First-principles data

- Ti6Al2N in Fm-3m: DFT-HSE06 E_f -0.7 eV per atom
- ZrTi3C2S2 in P3m1: r2SCAN-L E_f -1.4 eV per atom